rev-vdW-DF2 on r²SCAN+rVV10 geometries run on amorphous SiOCN with 11% H (modelled as Si40O40N18C10H14), reaction Si-O + H2 → Si-H + H-O of one molecule with one Si-O bond, at one 1.63 Å bond picked as typical, with the attacked Si bonded to 2 O, 1 N and 1 C, and the leaving O to 2 Si at an angle of 126° to the bond (remark: barely checked against measurements; the glass is a bond-switching model; probably about 0.2 eV too low, to judge by coupled cluster on molecules; the attacked bond doesn't fully break) finished: transition-state energy relative to the gas-phase molecule and pristine glass = 2.75 eV, energy barrier relative to the most stable pre-reaction complex at the bond = 2.88 eV
r²SCAN+rVV10 run on one Pd atom on free-standing pristine monolayer 1T-HfS2, at the transition state for passing through finished: sheet deformation energy = 2.70 eV
r²SCAN run on added Sn atom in a-SiN:H (H content 20 at.%), charge state +4, EF at midgap, averaged over the lowest-energy site of each cell (remark: not checked against measurements; the glass is a bond-switching model; the guest binds to a flaw of the glass in some cells) finished: incorporation energy with respect to bulk Sn = 7.98 eV, solution energy relative to an isolated Sn atom = 4.85 eV
r²SCAN + T-matrix and Boltzmann transport run on BN (F4̄3m), Oᵢ, net charge: +1, unpaired electrons: 1, free-carrier scattering omitted (remark: this method missed its lab check on dopants that give free carriers; the defect's scattering is probably a little low; leaves out scattering by the defect's spin or reorientation) finished: κL at 300 K with 1 × 10¹⁷ defects/cm³ = 813 W/mK, lattice thermal conductivity at 300 K for a defect concentration of 1 × 10¹⁸ cm⁻³ = 801 W/mK, lattice thermal conductivity at 300 K for a defect concentration of 1 × 10¹⁹ cm⁻³ = 712 W/mK, kph (300 K, defect conc. 1e20 cm⁻³) = 441 W/mK, phonon heat conductivity for 1 × 10²¹ defects per cubic centimeter at 300 K = 195 W/mK
transition-state theory on PBE0-D3(BJ) run on gas-phase reaction SiH3(NiPr2) + NH3 → SiH3(NH2) + HNiPr2 (remark: not checked against measurements; the barrier from the reactants' complex may be much higher) finished: log10(k_obs/s⁻¹) under pseudo-first-order conditions, 100 Pa co-reactant, 200 °C = -10.3, log10(k_obs/s⁻¹) under pseudo-first-order conditions, 100 Pa co-reactant, 300 °C = -8.3, log10(k_obs/s⁻¹) under pseudo-first-order conditions, 100 Pa co-reactant, 400 °C = -6.8
scalar-relativistic CCSD(T) run on an isolated pair of neutral Cr and Sr atoms, lowest electronic state found, head-on collision, by centre-of-mass energy (remark: not checked against measurements; less sure, as one determinant describes the pair poorly) finished: minimum approach distance at an energy of 10 eV = 1.604 angstrom
scalar-relativistic r²SCAN run on free pair of neutral nickel and selenium atoms, lowest-energy electronic state found finished: HOMO level at 1.2 Å separation = -5.59 eV, HOMO level at 1.3 Å separation = -5.81 eV, HOMO level at 1.4 Å separation = -5.77 eV, HOMO level at 1.5 Å separation = -5.75 eV, HOMO level at 1.6 Å separation = -5.77 eV, HOMO level at 1.8 Å separation = -5.57 eV
r²SCAN+rVV10 run on Pca2_1 HfO₂ (111) slab in vacuum (5 cation layers), c as the polar axis, 2 O removed from each side per 45 Å² cell, 2 F added for every O removed (remark: not checked against measurements; it may have no barrier to the lower form; only metastable) finished: mean bond length of F bound to 3 cations (inside the film) = 2.29 Å, mean Bader charge of F bound to 3 cations (inside the film) = -0.80 e